formula  space group  case  method  remark  result  measured
electron-induced dipolar dissociation of gaseous RhClBr2 into Cl⁻ and RhBr2⁺  -  -  ωB97M-V//ωB97X-D3(BJ)  not checked against measurements; a ground state's spin is unsure  0 K thermochemical limit for the reaction 8.20 eV  -
BaOs4Sb12 skutterudite  -  -  r²SCAN  -  unit-cell edge length a 9.404 angstrom  a = 9.34 Å (filled skutterudite)
hydrogen-covered (11-20) surface of 4H-SiC  -  neutral Ge atom on Si's site, computational cell spanning 1.07 nm^2  r2SCAN+rVV10  its k-points omit Γ, so the gap may be too wide  highest occupied level of the slab (with Ge in the fifth atomic layer, relative to vacuum) -5.44 eV; lowest unoccupied level of the slab (with Ge in the fifth atomic layer, relative to vacuum) -1.91 eV  -
clean Mo(110) surface  -  reaction MoCl5 → MoCl4* + Cl* at a full inhibitor layer of methanethiol (bound by MeSH → CH3S* + ½ H2; 7.8 per nm²), 1.54 nm² periodic slab model  r2SCAN+rVV10  an unconfirmed saddle  shorter reacting Mo–Cl bond distance at the saddle point 2.78 angstrom; d_long(Mo-Cl) of the reacting pairs at the TS 3.00 angstrom  -
amorphous InGaZnO4 of low density (5.53 g/cm³)  -  O atom (bonded to 2 In and 2 Ga; 2.59 Å from the defect) at an O vacancy holding two H (charge 0; as two H on metals; the missing O was bonded to 2 In and 1 Zn; nearest metals In at 2.0 Å, Zn at 2.1 Å, In at 2.1 Å, Zn at 3.6 Å and Zn at 3.6 Å)  r²SCAN  not checked against measurements; a learned potential made the glass; with the core hole its sign may differ  initial-state O 1s core-level shift (CLS) from the mean O binding energy in the defect-free film 0.07 eV; initial-state chemical shift of the O 1s XPS binding energy from the same atom's defect-free value 0.10 eV  -
TiC  Fm-3m, no. 225  Mg_i diffusion  r²SCAN  not checked against measurements  activation energy for migration in three dimensions 1.93 eV; E_sol of Mg at the highest saddle point (μ_Mg = E_bulk) 9.57 eV; ΔE (true interstitial − most stable form, on a host atom's site) 0.64 eV; activation energy for migration as a true interstitial, with no stop on a host atom's site 1.29 eV  -
amorphous Al2O3 with 7.2 OH/nm²  -  reaction O-H* + Hf(NMe2)4 → O-Hf(NMe2)3* + HNMe2 (Hf(NMe2)4 = tetrakis(dimethylamido)hafnium) at a full inhibitor layer of bis(dimethylamino)dimethylsilane (bound by SiMe2(NMe2)2 + H* → SiC4H12N* + C2H7N; 1.8 per nm²), supercell area 1.11 nm², p_gas = 10 Pa  transition-state theory on HSE06-D3(BJ)//r2SCAN+rVV10  not checked against measurements; one patch of a glass that a learned potential made; the slab has a lower form; the top may be a constrained point on the way into the layer; with estimated vibrations  lg(r_net / s⁻¹) per site, competing pathways excluded, T = 150 °C -4.4; lg(r_net / s⁻¹) per site, competing pathways excluded, T = 250 °C -4.9; lg(r_net / s⁻¹) per site, competing pathways excluded, T = 350 °C -5.3  -
diamond cubic Si  -  sulfur–nickel defect pair (S_Si–Ni_i), μ_tot(q = +2) = 0 μB, μ_tot(q = +1) = 1 μB  DD-r2SCAN  such barriers missed their lab check, and real ones can be far lower  classical barrier for hole capture at charge state +1 (configuration-coordinate diagram) 0.28 eV; Marcus barrier for hole capture in charge state +1 0.33 eV  -
substrate-free HfO2 film 7 cation layers thick, cut parallel to the (110) plane of the tetragonal P42/nmc crystal  -  pristine surface, fixed symmetry, indexed using lattice parameters 3.6, 3.6 and 5.2 Å  r2SCAN+rVV10  not checked against measurements; keeps its phase only while its symmetry is held  mean cation–O bond length for 2-coordinate O at the surface 2.03 angstrom; mean Bader charge of 2-coordinate oxygen at the surface -1.26 e; mean cation–O bond length for 4-coordinate O at the surface 2.24 angstrom; mean Bader charge of 4-coordinate oxygen at the surface -1.33 e  -
a-In–Ga–Zn–O with cation ratio In:Ga:Zn = 1:3:2  -  O atom (bonded to 1 In and 2 Ga; to 1 In, 2 Ga and 1 Zn without the defect; 2.74 Å from the defect) at interstitial H (charge -1; as H on metal; nearest metals Ga at 1.6 Å, Ga at 2.4 Å, Zn at 2.4 Å, Ga at 2.8 Å and Zn at 2.9 Å)  r²SCAN  not checked against measurements; a learned potential made the glass; usually not the lowest form at this charge; includes a lasting rearrangement of the glass; without the cell's charged background, about 0.2 eV higher per unit of positive charge; with the core hole its sign may differ  initial-state O 1s core-level shift (CLS) from the mean O binding energy in the defect-free film 0.17 eV; initial-state chemical shift of the O 1s XPS binding energy from the same atom's defect-free value 0.17 eV  -
aqueous conversion of [Cu(CO3)(H2O)2]⁻ (T-shaped, singlet, ligand bound by 1 O) to [Cu(HCO3)(OH)]⁻ (linear, singlet, ligand bound by 1 O, protonated at O)  -  balanced by liquid water; ligand, in any protonation state: carbonate  ωB97M-V/SMD//B3LYP-D4 with no outer waters  not checked against measurements  change in standard Gibbs free energy at 25 °C -17.6 kJ/mol  -
zinc-blende GaAs  F-43m, no. 216  tin–vacancy defect pair (Sn_Ga–V_Ga), in the energetically most favorable arrangement on its migration route  r²SCAN  a rival form or path lies close; this method missed its lab check  algebraically smallest eigenvalue of Pij, the elastic dipole tensor, in the -2 charge state with EF at the valence-band edge (positive if the crystal expands) -2.8 eV; second-largest principal value of the elastic dipole tensor Pij at q = -2 with the Fermi level at the valence band edge (positive sign for expansion) -2.1 eV; largest principal value of the elastic dipole tensor in charge state -2 with the Fermi level at the VBM (positive for lattice expansion) -1.6 eV  -
α-cristobalite SiO2 (101) with silanol number αOH = 4.9 nm⁻² (single silanols)  -  Br atom (bonded to Hf; accepting an H bond from O; one of 4 alike) of intact adsorbed HfBr4, adsorbate coverage of 0.61 per nm²  PBEsol ΔSCF on r2SCAN+rVV10 geometries  not checked against measurements  Br 3d5/2 binding energy minus that of Br bonded to Hf in gaseous HfBr4 -1.65 eV  -
interstitial Cl in amorphous In-Ga oxide (In:Ga = 3:1)  -  at a site where it rests at charge -1 as a chloride ion, with Cl bonded to In at 2.47 Å, In at 2.64 Å, Ga at 2.69 Å, Fermi level at the conduction band minimum, against ½Cl2  HSE06  a learned potential made the glass; not checked against measurements; one site in one model  E_f (q = -1) 0.47 eV  -
decomposition of adsorbed SiBrCl2 to adsorbed SiCl2 and adsorbed Br on the silicon-terminated (10-11) face of hexagonal MoSi2  -  -  optB88-vdW//rev-vdW-DF2  not checked against measurements; the surface itself rearranges  ΔE_rxn (species adsorbed separately) -0.89 eV  -
rutile (TiO2)  -  aluminum–vacancy defect pair (Al_Ti–V_O), charge 0, spin 1/2, about C1 symmetry, nucleus: Ti with 6 O at 1.99 to 2.08 Å, with the most spin  r2SCAN on HSE06 geometries  hardly checked against measurements for such a metal; the orbital term is left out, and may be large; in a test radical the isotropic part was over 25% off the all-electron value  titanium-47 axial hyperfine parameter b, defined by A∥ = a + 2b 9.04 MHz  -
CH2CCHCCH2 adsorbed on Al/Ni-terminated NiAl(110)  -  -  r2SCAN+rVV10//rev-vdW-DF2  the same calculation in rev-vdW-DF2 missed its lab check  formation energy referenced to gas-phase CH4 and H2 6.28 eV  -
lanthanum-doped wurtzite Al0.75Sc0.25N (16.7% of cation sites)  -  (0001) film, in-plane biaxial strain -3%, a single quasi-random Al28Sc12La8N48 configuration  PBEsol  the same calculation in r2SCAN+rVV10 missed its lab check  ion-clamped dielectric constant perpendicular to c 6.31; out-of-plane optical dielectric constant (parallel to c) 6.45  -
reaction Al(CH3)Br* → AlBr* + CH3* on Al-terminated γ-TiAl(110)  -  -  r2SCAN+rVV10//rev-vdW-DF2  the same calculation in rev-vdW-DF2 missed its lab check; the slab's lower magnetic state isn't used  activation energy (Ea) relative to the adsorbed reactant state 0.42 eV  -
gas-phase dissociative ionization e⁻ + nBuNH2 → CH3CH2CH2CH2NH + H⁺ + 2 e⁻  -  parent molecule: butylamine  B2GP-PLYP-D3(BJ)//ωB97X-D3(BJ)  this method's mean absolute error is over its lab check's limit  0 K thermochemical limit for the reaction 17.69 eV  -
SiH2I(a) → SiHI(a) + H(a) on the (110) face of CsCl-prototype RuSi terminated by both Ru and Si  -  -  harmonic transition-state theory on RPBE//rev-vdW-DF2  -  log10 k_fwd (s⁻¹) at 200 °C 4.3; log10 k_fwd (s⁻¹) at 300 °C 5.7; log10 k_fwd (s⁻¹) at 400 °C 6.7; 300 °C reverse rate constant per site at unit coverages, log10(k/s⁻¹) 6.7  -
AlCl-covered W(110)  -  periodic surface cell of 1.14 square nanometres  optB88-vdW//rev-vdW-DF2  not checked against measurements  mean adsorption energy per adsorbate at 0.9 per nm² (negative values mean binding) -2.75 eV; mean adsorption energy per adsorbate at 7.0 per nm² (negative values mean binding) -2.98 eV; mean adsorption energy per adsorbate at 8.8 per nm² (negative values mean binding) -2.96 eV; mean adsorption energy per adsorbate at 10.5 per nm² (negative values mean binding) -2.87 eV; mean adsorption energy per adsorbate at 12.3 per nm² (negative values mean binding) -2.41 eV  -
wurtzite AlN with Ga on 16.7% of the cation sites and Y on 16.7% of the cation sites  -  stress-free, one quasi-random Al32Ga8Y8N48 cell  HSE06  not checked against measurements  cell parameter a 3.238 angstrom; unit-cell dimension along the c axis 5.108 angstrom  -
Hf2Ge  I4/mcm  r2SCAN structure  r2SCAN + Boltzmann transport with a constant relaxation time  this method missed its lab check on Hall coefficients for a constant mean free path; so anisotropic that a polycrystal's value can lie far from the mean  normal Hall coefficient at 295 K (low field along a, negative for n-type conduction) 3.26 ×10⁻¹⁰ m³/C; RH (ordinary, B → 0, B ∥ c, T = 295 K, negative if electron-like) 20.4 ×10⁻¹⁰ m³/C; low-field ordinary Hall constant at 295 K, averaged over field directions (positive if hole-like) 8.96 ×10⁻¹⁰ m³/C  -
gaseous Ta(iPr)Cl4  -  name: tetrachloro(isopropyl)tantalum  binary-encounter-Bethe (BEB) theory on Hartree-Fock orbitals with an ωB97M-V threshold  not checked against measurements; Hartree-Fock's electronic state may differ from DFT's  Maxwellian-averaged ionization rate coefficient at an electron temperature of 2 eV 3.2e-16 m³/s; Maxwellian-averaged ionization rate coefficient at an electron temperature of 3 eV 3.3e-15 m³/s; Maxwellian-averaged ionization rate coefficient at an electron temperature of 5 eV 2.6e-14 m³/s; Maxwellian-averaged ionization rate coefficient at an electron temperature of 10 eV 1.5e-13 m³/s  -
gaseous Cr(CO)4  -  -  ωB97M-V//PBE0-D3(BJ)  -  ground-spin-state multiplicity 1  -
Ru  P63/mmc, no. 194  solute Si on the (0001) surface, unreconstructed vicinal (01-19) surface, close-packed A-type step (square microfacet), alternating A and B steps, average terrace width 10.5 Å, one Si per 8.1 Å of step length, relative to Si substituting for a surface-layer Ru atom at the terrace center  r2SCAN+rVV10 on rescaled PBEsol geometries  not checked against measurements  E_site (solute replacing Ru at the step edge) -0.41 eV; E_site (solute replacing top-layer Ru at the step foot) 0.50 eV; E_site (solute adatom attached to the step, μ_Ru = E_bulk per atom) -0.36 eV; relative energy of the adatom-on-terrace configuration (additional Ru atom taken at the bulk energy per atom) 0.80 eV  -
bare wurtzite ZnO(10-10)  -  ordered monolayer of the phosphonic acid C8H19O3P (R-PO(OH)2 → RPO3H* + H*, R = octyl, H* on a surface anion), surface density 2.39 molecules per nm², 2 in each cell  r2SCAN+rVV10 on rev-vdW-DF2 geometries  not checked against measurements; protons moved, so the layer isn't quite the equation's product  energy of reaction per attached molecule starting from the unfunctionalised substrate and the gas (negative if downhill) -4.03 eV  -
the gas-phase reaction Ir(C5Me5)(C2H4)2 + H2 → IrH(C2H4)2 + C5Me5H  -  -  PBE0-D3(BJ)  not checked against measurements  reaction enthalpy ΔHr at T = 298 K 202.9 kJ/mol; ΔrS(298 K, 1 bar) 84 J/(mol K)  -
SrSnO3 (perovskite)  -  Pnma (No. 62), zero-stress lattice, pseudocubic setting a ≤ b ≤ c, mechanically clamped single domain at 0 K  r2SCAN+rVV10 with PBEsol's Born charges and ε∞  -  static relative permittivity along the a axis 16.3; static εr along b 15.9; total (ionic + electronic) dielectric constant in the c direction 15.9  -
gaseous OsOF2  -  name: difluorooxoosmium  ωB97M-V//ωB97X-D3(BJ)  -  spin degeneracy of the electronic ground state 1  -
O at the coincidence-site-lattice interface Ru(0001)/β-Si3N4(0001)  -  solute coverage 1 atom per 1.58 nm², 25:3 coincidence cell, 30° rotation, Si3N4 strained 2.6% and 2.6%  PBEsol  the same calculation in r2SCAN missed its lab check; an idealized interface, with no sites tried inside the Si3N4; includes a transfer of charge that parted faces wouldn't have  solute-induced change in the work of separation per solute atom in the Rice-Wang model, solute on the Si3N4 side after fracture (negative = embrittling) 0.76 eV  -